We ran r2SCAN meta-GGA on an In atom (bonded to 5 O; 3.36 Å from the defect) at an O vacancy (charge 0; the missing O was bonded to 1 In and 2 Ga; nearest metals Ga at 1.3 Å, Ga at 1.6 Å, In at 2.2 Å, In at 3.4 Å and Ga at 3.4 Å) in a-InGaZnO (In:Ga:Zn = 1:4:1) (remark: such values missed their lab check, which had only other elements; a learned potential made the glass) and found that its ¹¹⁵In quadrupolar coupling constant C_Q is 238 MHz and its asymmetry parameter η of the electric field gradient tensor is 0.62.
We ran LAK on r2SCAN geometries on an In atom (bonded to 5 O; 3.82 Å from the defect) at an O vacancy holding one H (charge +1; as H on metal; the missing O was bonded to 1 In, 1 Ga and 1 Zn; nearest metals Ga at 1.6 Å, In at 2.1 Å, Zn at 2.4 Å, Zn at 3.2 Å and Zn at 3.3 Å) in a-InGaZnO (In:Ga:Zn = 1:1:2) (remark: such values missed their lab check, which had only other elements; a learned potential made the glass) and found that its ¹¹⁵In quadrupolar coupling constant C_Q is 206 MHz.